First-principles data

Within r2SCAN + T-matrix and Boltzmann transport, Al(Hf) in monoclinic HfO2 (space group P21/c, No. 14) (-1 charge state, excluding phonon scattering by free carriers, isotropic average) (remark: this method missed its lab check on dopants that give free carriers; the defect's scattering is probably a little low; the host's anharmonic force constants fit less well than usual) is found to have a lattice thermal conductivity κL (300 K, 1e17 defects/cm³) of 13.0 W m⁻¹ K⁻¹, a κ_lat(300 K) at a defect concentration of 1×10¹⁸ cm⁻³ of 13.0 W m⁻¹ K⁻¹, a lattice thermal conductivity at room temperature for a defect concentration of 1 × 10¹⁹ cm⁻³ of 12.8 W m⁻¹ K⁻¹, a lattice thermal conductivity κL (300 K, 1e20 defects/cm³) of 11.1 W m⁻¹ K⁻¹ and a 300 K lattice thermal conductivity at a defect density of 1E21 cm-3 of 6.43 W m⁻¹ K⁻¹.